First-principles data

We ran r2SCAN on KTaO3 (Pm-3m, no. 221) (cubic perovskite structure, relaxed shear deformation along [1-10] on (110)) (remark: past the first instability in r2SCAN) and found that its elastic strain energy per atom at a shear strain of 21% is 287.9 meV atom⁻¹, its elastic strain energy per atom at a shear strain of 24.5% is 373.3 meV atom⁻¹, its elastic strain energy per atom at a shear strain of 28% is 462.2 meV atom⁻¹, its elastic strain energy per atom at a shear strain of 31.5% is 552.4 meV atom⁻¹, its elastic strain energy per atom at a shear strain of 35% is 641.4 meV atom⁻¹ and its elastic strain energy per atom at a shear strain of 38.5% is 727.5 meV atom⁻¹.

We ran r2SCAN on He migration by the interstitial mechanism in ScAl (Pm-3m) (at the highest saddle for diffusion in three dimensions, He next to 1 Sc and 1 Al) and found that its lower vibrational energy ħω of He perpendicular to the migration path (host atoms fixed) is 50 meV and its higher He vibrational frequency ħω normal to the jump path in a rigid host lattice is 116 meV.

When the gas-phase abstraction Hf(N(CH3)2)3Cp + H → Hf(CH3NCH2)(N(CH3)2)2Cp + H2 is calculated with PW6B95-D3(BJ)//ωB97X-D3(BJ) (remark: the same calculation in ωB97M-V missed its lab check on activation energies), the activation enthalpy at 298 K relative to the separated reactants on the doublet surface is -5.5 kJ/mol.

When the reaction Hf(NH3)Cp2Cl2* → Hf(NH2)Cp2Cl2* + H* on Hf/N-terminated HfN(100) is calculated with optB88-vdW//rev-vdW-DF2 (remark: this method puts whole depositions too far uphill; an adsorbate's ring lies on the surface, and has nearly left its metal), the ΔrE for separately adsorbed species is -2.33 eV.

When the Al-O bond-breaking step in the wet etch of Al(OH)2(H2O)-OSi(OH)3 (cluster model of Al silicate) by aqueous H2O2 (O-O bond retained) (pathway with the entering group first bound to the metal, at 1 M etchant with 3 more explicit waters) is calculated with PBE0-D3(BJ)/SMD//B3LYP-D4 (remark: this method missed its lab check; includes the metal's uptake of water; the metal may hold too few waters; forms with a further bridge, which can be much lower, were left out), the TS3 free energy referenced to the free reactants (H transfer, 25 °C) is 30.0 kJ/mol.

We ran rev-vdW-DF2 on the H adatom on Ru(10-10) (10.1 H/nm² adlayer (7 per cell), weakest-bound atom in its most stable position, in the presence of the other adatoms) and found that its H vibrational frequency (lowest of three modes, frozen lattice) is 582 cm^-1, its H vibrational frequency (second highest of three modes, frozen lattice) is 816 cm^-1 and its largest of the three hydrogen vibration frequencies in the rigid-lattice approximation is 1162 cm^-1.

When P in an interstitial position in monoclinic HfO2 (q = +3) is calculated with PBEsol, the P–O distance (4th nearest O atom) is 2.46 angstrom and the bond-stretching force constant k between P and its 4th closest O atom is -0.8 eV/Å².

When the aqueous cleavage of the Si-C bond of Si(OH)2-CH2 in the ring Si(OH)2CH2(SiH2CH2)2 (a cluster model of SiC or SiCO) by HF (3 additional explicit water molecules, 1 M etchant, associative mechanism) is calculated with PBE0-D3(BJ)/SMD//B3LYP-D4 (remark: this method missed its lab check), the Gibbs free energy of the reactant complex relative to the separated reactants at 25 °C is 16.8 kJ/mol, the ΔG_TS1 vs. isolated reactants (Si–F bond making plus 2 H transfers, T = 25 °C) is 94.0 kJ/mol, the Gibbs free energy of the intermediate (adduct) relative to the separated reactants at 25 °C is 78.0 kJ/mol, the G(TS2) − ΣG(isolated reactants) for Si–C breaking with 2 H transfers at 25 °C is 166.4 kJ/mol and the Gibbs free energy change from the separated reactants to the product complex at 25 °C is -73.3 kJ/mol.

We ran r2SCAN+rVV10 on a normal near-interface C-C bond in model 4 of the polar-face SiO2/4H-SiC stack (1.1 Å into the 4H-SiC from interface 1, the Si face, (0001), of 4H-SiC against SiO2, total charge 0, reaction: C-C + H2O → C-OH + H-C) (remark: one path at one site in one model; not checked against measurements) and found that its transition-state energy, ETS, with the bare neutral site and H2O in the gas phase as the energy zero is 2.96 eV and its FS energy referenced to the separated reactants, neutral site and gas-phase H2O is 1.03 eV.

We ran optB88-vdW//rev-vdW-DF2 on the elementary step Mo((CH3)3CN)2(N(CH3)2)2(ads) → Mo((CH3)3CN)2(N(CH3)2)(ads) + N(CH3)2(ads) on CH3-precovered Mo(110) (5.7 CH3 nm⁻²) (cell cross-section 1.75 nm^2) (remark: the same calculation in rev-vdW-DF2 missed its lab check on clean surfaces' barriers; the saddle has no imaginary mode on a rigid slab; getting through the layer probably has a higher barrier) and found that its energy barrier for the surface reaction from the adsorbed initial state is 0.58 eV and its transition-state energy referenced to the vapor-phase reactant is -0.55 eV.

When the B–Fe complex (B_Ga–Fe_Ga) in GaN (charge 0, C1 symmetry, local vibrational mode: the 5th highest of 7, in a phonon gap) is calculated with r2SCAN, the polar angle θ of the displacement relative to c (defect B) is 87 °.

We ran r2SCAN on diffusion of the pair of substitutional Ti and a vacancy on Si sites in bulk fluorite CoSi2 (remark: not checked against measurements) and found that its activation energy for migration is 2.13 eV.

We ran LAK on r2SCAN geometries on a Ga atom (bonded to 4 O; 3.39 Å from the defect) at an O vacancy (charge 0; the missing O was bonded to 2 In and 2 Ga; nearest metals Ga at 1.0 Å, Ga at 2.2 Å, In at 2.2 Å, In at 2.8 Å and Ga at 3.2 Å) in amorphous ternary oxide containing indium and gallium in a mole ratio of 1 to 5 (remark: such values missed their lab check; a learned potential made the glass) and found that its C_Q (e²qQ/h) of ⁷¹Ga is -8.5 MHz.

We ran rev-vdW-DF2 on Zr_Ni in the outermost plane of δ-Ni2Si(100) (Ni termination) (indexed with b < a < c) (remark: this method missed its lab check on pure metals; the clean slab may be magnetic) and found that its formation energy of substitutional Zr on the Ni site, referenced to solid Zr and ferromagnetic solid Ni is -0.12 eV.

We ran transition-state theory on RPBE//r2SCAN+rVV10 on the etch step (*O)SiF3 + CF3(g) → *O• + SiF3(CF3)(g) (CF3• breaking the last Si-O back bond, from the Si side; once the site has reacted with 1 HF) on amorphous SiO2 with 4.1 F per nm² (at a site where one Si atom starts bonded to F at 1.56, F at 1.56, F at 1.57, O at 1.60 Å, 1.45 nm² cell) (remark: r2SCAN+rVV10 missed its lab check on barriers; one patch of a glass that a learned potential made; one site of one small amorphous model; semilocal DFT tends to lower or remove radicals' barriers; the surface is metastable, as it has a lower form) and found that its log10 of the gas-surface reaction rate per open site in s⁻¹ at 1 Torr and 25 °C, gas phase as the initial state is -44.3, its log10 of the gas-surface reaction rate per open site in s⁻¹ at 1 Torr and 250 °C, gas phase as the initial state is -24.7 and its log10 of the gas-surface reaction rate per open site in s⁻¹ at 1 Torr and 600 °C, gas phase as the initial state is -14.0.

We ran PBEsol on r2SCAN geometries on vacancy-mediated migration of Sc in Ni3Si (Pm-3m, no. 221) (starting from Sc_Ni + V_Ni, lowest-energy pair with Sc moved to the Si site) (remark: not checked against measurements; an upper bound; activation energies built on it missed their lab check) and found that its migration energy for three-dimensional diffusion is 1.43 eV and its maximum saddle-point energy of the dopant-moving jumps, with the lowest dopant–vacancy pair as zero is 0.10 eV.